DFT-r2SCAN run on tetragonal Ti2Y2O5S2 (space group No. 139), temperature: 300 K finished: third-order force as a percentage of the second-order force for classical thermal displacements = 15, percent of heat-carrying phonon scattering due to four-phonon processes = 6, tunnelling contribution as a percentage of thermal conductivity = 7
DFT-r2SCAN run on monoclinic Bi2O3 (space group No. 14), temperature: 300 K finished: third-order force as a percentage of the second-order force for classical thermal displacements = 15, percent of heat-carrying phonon scattering due to four-phonon processes = 13, tunnelling contribution as a percentage of thermal conductivity = 48
r2SCAN+U run on cubic WNiBa2O6 (space group No. 225), temperature: 600 K finished: third-order force as a percentage of the second-order force for classical thermal displacements = 22, percent of heat-carrying phonon scattering due to four-phonon processes = 13, tunnelling contribution as a percentage of thermal conductivity = 12
r2SCAN+U run on orthorhombic Al2MnO4 (space group No. 74), temperature: 600 K finished: third-order force as a percentage of the second-order force for classical thermal displacements = 20, percent of heat-carrying phonon scattering due to four-phonon processes = 8, tunnelling contribution as a percentage of thermal conductivity = 13
DFT-r2SCAN run on trigonal BaSbAsO6 (space group No. 149), temperature: 300 K finished: third-order force as a percentage of the second-order force for classical thermal displacements = 12, percent of heat-carrying phonon scattering due to four-phonon processes = 5, tunnelling contribution as a percentage of thermal conductivity = 2
DFT-r2SCAN run on monoclinic Cu3O2F2 (space group No. 14), temperature: 300 K finished: third-order force as a percentage of the second-order force for classical thermal displacements = 19, percent of heat-carrying phonon scattering due to four-phonon processes = 14, tunnelling contribution as a percentage of thermal conductivity = 9
r2SCAN+U run on orthorhombic MnErO3, temperature: 600 K finished: third-order force as a percentage of the second-order force for classical thermal displacements = 21, percent of heat-carrying phonon scattering due to four-phonon processes = 14, tunnelling contribution as a percentage of thermal conductivity = 23
DFT-r2SCAN run on cubic Sc3YO6 (space group No. 206), temperature: 600 K finished: third-order force as a percentage of the second-order force for classical thermal displacements = 19, percent of heat-carrying phonon scattering due to four-phonon processes = 5, tunnelling contribution as a percentage of thermal conductivity = 24